Calculated properties

[B3LYP-D4/C-PCM with no outer waters] aqueous [Ta(NH2O)(OH)4(H2O)], distorted pentagonal bipyramidal, singlet, ligand bound by 1 O on N and 1 amine N; ligand, in any protonation state: hydroxylamine: bond length from Ta to the ligand's O on N = 2.052 Å, bond distance between the tantalum centre and the ligand's amine N atom = 2.210 Å, shortest Ta–O(hydroxo) bond distance = 1.957 Å, greatest tantalum–oxygen distance to coordinated OH⁻ = 2.001 Å, tantalum–water bond length = 2.329 Å